Calculations on a sheet of W2S3Se (+2% biaxial strain in its plane) with HSE06 yield a computed band gap of 1.85 eV. With r2SCAN+D3(BJ), we obtain for SiO2 (P6322) a computed band gap of 6.21 eV. Experimentally, SiO2 (hexagonal, P3121) has a band gap of 8.9 eV (direct). With HSE06@PBE, we obtain for RbH2PO4 (P21/m) a computed band gap of 6.77 eV. Calculations on SnO2 (C2/c) with PBEsol yield a computed band gap of 1.17 eV. When SnO2 (phase not stated) is measured, the band gap is 3.5 eV (before swift heavy ion irradiation). Calculations on a freestanding sheet of SnGeRhVTe6 (+4.8% biaxial strain in its plane) with PW91 yield a computed band gap of 0.20 eV. With HSE06@PBE, we obtain for AlInO3 (R3c) (+1% biaxial strain in the (10-10) plane, other dimensions held) a computed band gap of 3.70 eV. Calculations on Rh3NdC (Pm-3m) (+1.5% biaxial strain in the (001) plane, other dimensions held) with PBE yield a computed band gap of 0.00 eV. Calculations on ZnGeO2 (Cmc21) with HSE06@PBE yield a computed band gap of 2.38 eV. With HSE06@PBE, we obtain for Ba3B2As4 (P212121) (+2% biaxial strain in the (010) plane) a computed band gap of 2.08 eV. With PBE, we obtain for Ge2SiN4 (Cc) (+1.2% shear strain between [100] and [010]) a computed band gap of 2.34 eV. With HSE06@PBE, we obtain for GaIn3Se2S2 (P3m1) (at 1.5 GPa) a computed band gap of 1.28 eV. With HSE06@PBE, we obtain for ZnCdSeTe (Pm) a computed band gap of 1.34 eV.